Calculated properties

Formula; Space group; Case; Theory; Remark; Result
WSSe homobilayer with atomic sequence S-W-Se-Se-W-S from the bottom, stacked midway between AbA BcB and AbA CaC; -; at 1 GPa vertical pressure, sites listed from the bottom up, capitals for anions; DFT-LDA; not checked against measurements; "ΔH relative to AbA BcB 23.28 meV per unit cell; vertical distance between the nearest atomic planes of adjacent layers 3.143 Å"
2H polytype of MoS2 (P63/mmc) with fluorine replacing 6.25% of the sulfur (2.3×10²¹ dopant atoms per cm³); -; bulk van der Waals crystal, ordered neutral dopants, lattice fixed at undoped-host r2SCAN+rVV10 values, m (Cs) site, without spin-orbit coupling; r2SCAN on r2SCAN+rVV10 geometries; "not checked against measurements; another form is close in energy, and other methods may prefer it"; "shift on doping of the fourth-lowest level into which the conduction band edge splits (majority spin) 0.074 eV; spectral weight of the fourth-lowest level into which the conduction band edge splits (majority spin) 19 %; shift on doping of the fifth-lowest level into which the conduction band edge splits (majority spin) 0.215 eV; spectral weight of the fifth-lowest level into which the conduction band edge splits (majority spin) 24 %"
amorphous Ga2O3; -; O atom (neighbours Ga at 1.83 Å (which has 4 O), Ga at 1.88 Å (5 O), Ga at 2.03 Å (5 O)), defect-free, quenched sample 5; r²SCAN; "not checked against measurements; a learned potential made the glass"; ΔEB(O 1s, initial state) with respect to the pristine-film O average -0.18 eV
clean Cr2O3(01-12) surface; -; reaction Cr(HCOO)3* + 3 H* (on O) → Cr vacancy holding 3 H + Cr(HCOO)3(g) at a top Cr atom (originally bonded to 5 O), A = 1.32 nm² per surface cell; rev-vdW-DF2//r2SCAN+rVV10; "not checked against measurements; a state may be metastable; the last uptake includes an O atom's return to its site"; energy required for desorption of the etch product 4.78 eV
Si-H scission by HF (aq., SiH(SiH3)F-H cluster for Si); -; 3 added explicit waters, c(etchant) = 1 mol/L, along the associative path; ωB97M-V/SMD//B3LYP-D4; this method missed its lab check; "gas-phase electronic contribution to ΔG‡ at 25 °C 36.7 kJ/mol; continuum solvation component of the Gibbs free energy barrier at 25 °C -16.3 kJ/mol; ΔZPVE term in ΔG‡ (25 °C) -6.0 kJ/mol; thermal enthalpy contribution to ΔG‡ at 25 °C 2.5 kJ/mol; activation entropy term −TΔS‡ at 25 °C 41.4 kJ/mol"
(10-10) surface of β-Si3N4 bearing 4.5 NH2 and 4.5 NH per square nanometer; -; loss peak (mostly the symmetric N-H stretch of hydrogen-bonded NH2 bonded to Si) in the infrared difference spectrum (after less before, reacting groups only, field normal to the surface, 20 cm-1 line width) of the step N-H* + HfCl4 → N-HfCl3* + HCl, A_cell = 1.3 nm²; r2SCAN+rVV10; "not checked against measurements; the product may have lower forms"; infrared (IR) absorption intensity lost per simulation cell, as for one line of the same height 14 km/mol
the reaction CCHCH2CHCCHCHC* → CCHCHCHCCHCHC* + H* on Pt(111); -; -; r2SCAN+rVV10//rev-vdW-DF2; the same calculation in rev-vdW-DF2 missed its lab check; transition-state energy relative to the adsorbed reactant 1.13 eV
monoclinic ZrO2; P21/c; Mn on Zr's site, charge -1, spin 2, about C1 symmetry, nucleus: Mn with 6 O at 1.89 to 2.28 Å, part of the defect and with the most spin; r2SCAN on HSE06 geometries; -; net unpaired spin inside the atomic Voronoi polyhedron 3.792 electrons
amorphous ternary oxide containing indium and zinc in a mole ratio of 1 to 2; -; "O atom (neighbours Zn at 1.96 Å (which has 4 O), Zn at 1.98 Å (4 O), Zn at 2.01 Å (5 O), In at 2.12 Å (4 O); 3.17 Å from the defect) at an O vacancy with one H 2.0 Å away (charge 0; as H on metal; the missing O was bonded to 2 In and 2 Zn; the metals nearest to the vacant site are Zn at 1.9 Å, In at 2.0 Å, In at 2.2 Å, Zn at 3.0 Å and Zn at 3.3 Å)"; r²SCAN; "not checked against measurements; a learned potential made the glass; it may ionize in a larger cell; this form is never the stable one in HSE06"; "isotropic hyperfine interaction constant of the ¹⁷O nucleus -42.0 MHz; ¹⁷O hyperfine tensor eigenvalue closest to zero -32.9 MHz; intermediate-magnitude principal value of the ¹⁷O hyperfine tensor -33.0 MHz; principal ¹⁷O hyperfine coupling constant of largest magnitude -60.0 MHz"
cubic Y2O3; Ia-3; interstitial Be, in the lowest form on its migration path; HSE; "a rival form or path lies close; not checked against measurements"; "V_rel (q = +2, EF = VBM) 7.7 Å3; trace of the relaxation volume tensor for q = +2, EF at the CBM 16.9 Å3"
amorphous phase of In-Ga-Zn-O with 1:4:1 cation stoichiometry; -; "O atom (of a hydroxyl; neighbours Ga at 1.87 Å (which has 4 O), In at 2.24 Å (6 O), Zn at 2.49 Å (4 O); H at 0.973 Å; 0.97 Å from the defect) at interstitial H (charge +1; as a hydroxyl; nearest metals Ga at 2.3 Å, Ga at 2.6 Å, In at 2.7 Å, Zn at 3.0 Å and Ga at 3.2 Å), 1 eV line broadening, absolute energy scale set by the measured peak of ZnO"; LAK with a full core hole on r2SCAN geometries; "not checked against measurements; a learned potential made the glass"; "O K-edge XANES peak height (absolute cross section, peak 1 of 2) 1.63 Mb; cross section at the 2nd of 2 maxima in the O K-edge NEXAFS 0.91 Mb"
a rearranged form of bare C54-TiSi2(001), after adsorbing 7.7 Br per nm²; -; 1.57 nm² cell; r2SCAN+rVV10; "a rebuilt layer, which a real surface needn't reach; from a provisional projection"; "avg. ICOHP(Ti–Si) before modification (intact back bonds, lifted surface Ti bound to 4 added Br) -2.27 eV; mean post-modification ICOHP of the unbroken back bonds to silicon for a lifted surface titanium atom bonded to 4 of the added bromine atoms -2.13 eV"
alpha-Al2O3; R-3c; interstitial Ta, charge -1, spin 1, about C1 symmetry, nucleus: O with 3 Al at 1.86 to 1.94 Å and 1 Ta at 2.14 Å, 2.14 Å from the atom with the most spin; HSE; "this charge is never the stable one; the ground state is unsure"; "¹⁷O A_iso -2.10 MHz; ¹⁷O anisotropic HFCC A_aniso (A∥ = A_iso + 2A_aniso) 3.08 MHz; ¹⁷O nuclear quadrupole coupling e²Qq/h -1.34 MHz; EFG asymmetry parameter η 0.55; net unpaired spin inside the atomic Voronoi polyhedron 0.093 electrons; s-projected spin magnetization within the atom's PAW sphere 0.001 electrons"
MoOCl4(ads) on Si-terminated t-MoSi2(112) with preadsorbed Si (16.9 nm⁻²); -; lateral cell area: 1.24 nm²; optB88-vdW//rev-vdW-DF2; "the same calculation in rev-vdW-DF2 missed its lab check on clean surfaces; the surface itself rearranges; the layer rearranges into a lower form than its reference; it may split as it lands; the layer has a lower arrangement that the search missed"; ΔE_ads relative to the clean surface (positive = weaker adsorption) 0.02 eV
the aqueous cleavage of the W-O bond of WO2(OH)-OWO2OH (a cluster model of WO3) by HF with H3O⁺; -; 3 further explicit waters, etchant at 1 mol/L, its parts already together, a path on which the metal first binds the new group; ωB97M-V/C-PCM//B3LYP-D4; "this method missed its lab check; rough, as its top isn't a saddle; the metal has fewer neighbors than in many solids, so may react far more easily than its film; the metal may hold too few waters; ωB97M-V's barriers on metals are below measured ones; forms with a further bridge, which can be much lower, were left out"; "Gibbs free energy barrier at 25 °C (largest rise from the reactants or any preceding minimum) 72.3 kJ/mol; log10 of the Eyring rate constant per bond (s⁻¹) at 25 °C and 1 M preassociated etchant 0.1"
the aqueous equilibrium [Zr(OH)4(H2O)2] + C6H6O ⇌ [Zr(C6H5O)(OH)3(H2O)2] + H2O; -; ligand, in any protonation state: phenolate; ωB97M-V/SMD//B3LYP-D4 with 12 explicit outer waters plus a DLPNO-CCSD(T) correction found without them; not checked against measurements, and ωB97M-V/SMD's mean absolute error on binding constants is 2.5 log units; decimal logarithm of the equilibrium constant K at 25 °C 3.6